Cd2GeAs4 in Pnma, Hg substituting for Cd, 1 in 8 by hybrid DFT (HSE06) => substitution energy 0.52 eV
YB₆ in Pm3̄m, phosphorus-on-boron substitution (P_{B}), 1 in 48 by vdW-DF3-opt2 (remark: doubtful: it includes the strain energy of another functional's geometry) => substitution energy 3.39 eV
Y2AuCuSi2 in P-6m2, Zn substituting for Cu, 1 in 4 by SOGGA => substitution energy 0.07 eV
CdSe in Pmmn, arsenic-on-selenium substitution (As_{Se}) (site 1 of 2), 1 in 12 by rev-vdW-DF2 (remark: doubtful: it includes the strain energy of another functional's geometry) => substitution energy 1.85 eV
Rb₄HfTe₄ in I4̄2m, sulfur-on-tellurium substitution (S_{Te}), 1 in 16 by DFT (LDA) (remark: doubtful: it includes the strain energy of another functional's geometry) => substitution energy -1.07 eV
PtBiSe in P2₁3, antimony-on-bismuth substitution (Sb_{Bi}), 1 in 8 by rev-vdW-DF2 (remark: doubtful: it includes the strain energy of another functional's geometry) => substitution energy -0.15 eV
Pt in I4/mmm, Lu substituting for Pt, 1 in 36 by DFT-PBEsol => substitution energy -3.80 eV
Hf₃Si₂ in P4/mbm, platinum-on-silicon substitution (Pt_{Si}), 1 in 12 by DFT (r2SCAN) => substitution energy 0.27 eV